{"formula": "rutile GeO2", "sg": "P42/mnm", "case": "Co on Ge's site, charge 0, spin 1/2, about D2h symmetry, nucleus: O with 3 Ge at 1.88 to 1.91 Å, 3.92 Å from the atom with the most spin, mean of 8 alike", "xc": "HSE06", "¹⁷O A-tensor eigenvalue of smallest magnitude [MHz]": 0.00, "¹⁷O principal hyperfine coupling constant (middle by magnitude) [MHz]": -0.01, "¹⁷O principal hyperfine coupling constant (largest in magnitude) [MHz]": -1.24, "core contribution to the ¹⁷O Fermi contact term [MHz]": 0.18}
{"formula": "3C-SiC", "sg": "F4̄3m, #216", "case": "Au on the C site (Au_C), q = +1, defect density 1×10²⁰ cm⁻³, without phonon-carrier scattering", "xc": "HSE06 (partly with r²SCAN force constants) + T-matrix and Boltzmann transport", "remark": "the same calculation in r2SCAN missed its lab check on dopants that give free carriers; rough, as its electronic state depends on the k-points; the force constants are rough", "lattice thermal conductivity κL at 300 K in the mass-only approximation for defect scattering [W/m·K]": 167}
{"formula": "gas-phase dissociative ionization e⁻ + Ga(SiMe3)Cl2 → Ga(SiMe3)Cl⁺ (rearranged) + Cl + 2 e⁻", "xc": "CCSD(T)//ωB97X-D3(BJ)", "remark": "not checked against measurements", "thermochemical onset at 0 K [eV]": 9.75}
{"formula": "amorphous InGaZnO₄ surface with OH at an areal density of 6.9 nm⁻²", "case": "surface O atom (bonded to Zn and Ga, and to Zr of the adsorbate; 0.5 Å below the adsorbate-free surface's top heavy atom) beside the adsorbed product of the step O-Zr(C5H5)(NMe2)2* + H2O → O-Zr(C5H5)(NMe2)(OH)* + HNMe2 (earlier: ZrCp(NMe2)3 binds at O-H and loses NMe2 as HNMe2), θ = 0.86 nm⁻²", "xc": "r²SCAN+rVV10", "remark": "one small patch, and a learned potential made the glass; the surface is metastable, as it has a lower form; the product may have lower forms", "internuclear distance of the oxygen-zinc bond [Å]": 1.89, "internuclear distance of the oxygen-gallium bond [Å]": 1.94, "surface–adsorbate O–Zr bond length [Å]": 2.11}
{"formula": "amorphous Al₂O₃ with 7.2 F atoms/nm²", "case": "F atom (bonded to C; one of 2 alike) of intact adsorbed CF2, θ = 0.90 nm⁻²", "xc": "r²SCAN ΔSCF on r²SCAN+rVV10 geometries", "remark": "not checked against measurements; one small patch, and a learned potential made the glass; the surface is metastable, as it has a lower form; at best metastable, as a reacted form is lower", "initial-state contribution to the F 1s core-level shift relative to F bonded to C in gas-phase CF₂ [eV]": 2.45}
{"formula": "ferroelectric orthorhombic (Pca2_1) Hf₀.₅Zr₀.₅O₂(001) sandwiched between RuAl(110) electrodes under short-circuit conditions", "case": "8 cation planes thick, ordered alloy, CsCl-type RuAl strained to fit the film, abrupt single-domain model, polarization counted from cubic fluorite, with 1 O removed for each outermost cation at its top interface, polarized away from the top interface, at the interface that the polarization points toward", "xc": "r²SCAN+rVV10", "remark": "not checked against measurements; the film reconstructed here", "interfacial Zr–Al contact density (Zr in the film, Al in the electrode) [per nm²]": 6.3, "minimum Zr(film)–Al(electrode) interatomic distance d_min [Å]": 2.82, "interatomic distance averaged over Zr(film)···Al(electrode) contacts [Å]": 3.03, "interfacial Hf–Al contact density (Hf in the film, Al in the electrode) [per nm²]": 6.3, "minimum Hf(film)–Al(electrode) interatomic distance d_min [Å]": 2.83, "interatomic distance averaged over Hf(film)···Al(electrode) contacts [Å]": 3.19}
{"formula": "elementary step Si₂H₆(ads) → SiH₃SiH₂(ads) + H(ads) on PF₃-precovered (2.9 nm⁻²) δ-Ni₂Si(100) with Ni termination, indexed in the b < a < c setting", "case": "supercell area of 1.05 nm²", "xc": "optB88-vdW//rev-vdW-DF2", "remark": "not checked against measurements; the layer rearranges into a higher form than its reference, and a lower one may exist; it may split as it lands", "reaction energy for separately adsorbed reactants and products [eV]": -0.14}
{"formula": "(Ca, Hf)-codoped w-AlN with Ca on 8.33% and Hf on 8.33% of cation sites", "case": "film orientation (0001), biaxial strain -2%, one Al₄₀Ca₄Hf₄N₄₈ SQS, switching path: uniform, via layered hexagonal", "xc": "r²SCAN+rVV10", "mean displacement of the anion sublattice relative to the cation sublattice [Å]": 1.237, "mean effective charge of an anion over its switching displacement [e]": -2.94}
{"formula": "interstitial oxygen close to the interface of a-SiO₂ on 1L MoS₂", "case": "0.2 Å into the monolayer MoS2 from interface 1, bonded to 1 S at charge 0, bonded to 1 S at charge -2", "xc": "r²SCAN+rVV10", "remark": "one site in one model; one charge is only metastable; a charge may be bound only by the small cell; the same calculation in HSE06 missed its lab check", "(0/-1) charge transition level above the VBM of monolayer MoS₂ [eV]": 1.93}
{"formula": "baddeleyite (ZrO₂)", "case": "W on the Zr site (W_Zr), charge 0, spin 1, about C1 symmetry, nucleus: Zr with 7 O at 2.06 to 2.26 Å, 3.45 Å from the atom with the most spin", "xc": "HSE06", "remark": "not checked against measurements", "⁹¹Zr nuclear quadrupole coupling constant (NQCC) [MHz]": -22.5, "asymmetry parameter η": 0.29}
{"formula": "Al₂SiO₅/GaN(0001)", "case": "O atom (bonded to 1 Si at 1.56 Å and 1 Al at 1.73 Å with an angle of 163°; 3.3 Å from the defect's centre; 2.7 Å into the amorphous Al2SiO5 from the interface at the Ga face (0001) of GaN) at a Ga dangling bond (backed by three N) with added F (charge 0; 0.2 Å into the GaN from the interface at the Ga face (0001) of GaN) in a stack", "xc": "HSE06 ΔSCF", "remark": "atoms' shifts narrowly missed their lab check; one small model of the interface", "O 1s binding energy shift relative to the average inside the defect-free amorphous Al₂SiO₅ [eV]": -0.76}
{"formula": "Ta", "sg": "P4₂/mnm, #136", "case": "interstitial Ni (Niᵢ) diffusion", "xc": "RPBE on r²SCAN geometries", "remark": "not checked against measurements; a lower path may be missing; activation energies built on it missed their lab check", "diffusion barrier along [001] [eV]": 0.97, "upper bound on the 3D migration barrier [eV]": 1.01}